DFT results

[r2SCAN+rVV10] O2P3Sr6 in I4/mmm, no. 139: states at the Fermi level per eV per atom of its element (Sr 4d) = 0.14, states at the Fermi level per eV per atom of its element (P 3p) = 1.46, states at the Fermi level per eV per atom of its element (O 2p) = 0.092
[r²SCAN] As2SeSiY4 in I-4m2, no. 119: states at the Fermi level per eV per atom of its element (Y 4d) = 0.13, states at the Fermi level per eV per atom of its element (Si 3p) = 0.24, states at the Fermi level per eV per atom of its element (As 4s) = 0.001, states at the Fermi level per eV per atom of its element (As 4p) = 0.071, states at the Fermi level per eV per atom of its element (Se 4p) = 0.020
[r²SCAN] La10S16U in P-4, no. 81: states at the Fermi level per eV per atom of its element (La 5d) = 0.53, states at the Fermi level per eV per atom of its element (La 4f) = 0.16, states at the Fermi level per eV per atom of its element (U 6d) = 0.35, states at the Fermi level per eV per atom of its element (U 5f) = 0.58, states at the Fermi level per eV per atom of its element (S 3p) = 0.040
[r²SCAN] Ca2K3O6Pd in C2/m, no. 12: states at the Fermi level per eV per atom of its element (Ca 3d) = 0.075, states at the Fermi level per eV per atom of its element (Pd 4d) = 2.01, states at the Fermi level per eV per atom of its element (O 2p) = 0.80
[r²SCAN] MnNb2Si2 in P4/mbm, no. 127: states at the Fermi level per eV per atom of its element (Nb 4d) = 0.61, states at the Fermi level per eV per atom of its element (Mn 3d) = 0.41, states at the Fermi level per eV per atom of its element (Si 3p) = 0.083
[r²SCAN] MnPd6Ga2 in C2/m: states at the Fermi level per eV per atom of its element (Mn 3d) = 0.19, states at the Fermi level per eV per atom of its element (Pd 4d) = 0.36, states at the Fermi level per eV per atom of its element (Ga 4s) = 0.091, states at the Fermi level per eV per atom of its element (Ga 4p) = 0.46
[r2SCAN+rVV10] Bi4Ca3Sn in Pmn21, no. 31: states at the Fermi level per eV per atom of its element (Ca 3d) = 0.16, states at the Fermi level per eV per atom of its element (Sn 5s) = 0.080, states at the Fermi level per eV per atom of its element (Sn 5p) = 0.23, states at the Fermi level per eV per atom of its element (Bi 6s) = 0.019, states at the Fermi level per eV per atom of its element (Bi 6p) = 0.45
[r²SCAN] InLaRh in C2/m, no. 12: states at the Fermi level per eV per atom of its element (La 5d) = 0.42, states at the Fermi level per eV per atom of its element (La 4f) = 0.071, states at the Fermi level per eV per atom of its element (Rh 4d) = 0.41, states at the Fermi level per eV per atom of its element (In 5s) = 0.035, states at the Fermi level per eV per atom of its element (In 5p) = 0.52
[r²SCAN] Ba2SbSn3 in Fmmm, no. 69: states at the Fermi level per eV per atom of its element (Ba 5d) = 0.28, states at the Fermi level per eV per atom of its element (Sn 5s) = 0.097, states at the Fermi level per eV per atom of its element (Sn 5p) = 0.40, states at the Fermi level per eV per atom of its element (Sb 5s) = 0.085, states at the Fermi level per eV per atom of its element (Sb 5p) = 0.26
[r²SCAN] NiRh6Pt5 in Immm: states at the Fermi level per eV per atom of its element (Ni 3d) = 1.26, states at the Fermi level per eV per atom of its element (Rh 4d) = 1.56, states at the Fermi level per eV per atom of its element (Pt 5d) = 1.05
[r²SCAN] Sc6ZnAl3 in P21/m: states at the Fermi level per eV per atom of its element (Sc 3d) = 0.99, states at the Fermi level per eV per atom of its element (Zn 3d) = 0.023, states at the Fermi level per eV per atom of its element (Al 3p) = 0.27
[r²SCAN] Heusler GaRu2Ta: states at the Fermi level per eV per atom of its element (Ru 4d) = 0.009, states at the Fermi level per eV per atom of its element (Ta 5d) = 0.042, states at the Fermi level per eV per atom of its element (Ga 4s) = 0.00, states at the Fermi level per eV per atom of its element (Ga 4p) = 0.001
[r²SCAN] Ag2Mg3Pt in P-3m1, no. 164: states at the Fermi level per eV per atom of its element (Pt 5d) = 0.20, states at the Fermi level per eV per atom of its element (Ag 4d) = 0.031
[r²SCAN] Ga41V8 in R-3, no. 148: states at the Fermi level per eV per atom of its element (V 3d) = 0.58, states at the Fermi level per eV per atom of its element (Ga 4s) = 0.033, states at the Fermi level per eV per atom of its element (Ga 4p) = 0.16
[r²SCAN] BIr6Mn2 in Fm-3m, no. 225: states at the Fermi level per eV per atom of its element (Mn 3d) = 0.47, states at the Fermi level per eV per atom of its element (Ir 5d) = 0.72, states at the Fermi level per eV per atom of its element (B 2p) = 0.18
[r²SCAN] CHfTeZr in R3m, no. 160: states at the Fermi level per eV per atom of its element (Hf 5d) = 0.27, states at the Fermi level per eV per atom of its element (Zr 4d) = 0.27, states at the Fermi level per eV per atom of its element (C 2p) = 0.044, states at the Fermi level per eV per atom of its element (Te 5s) = 0.007, states at the Fermi level per eV per atom of its element (Te 5p) = 0.025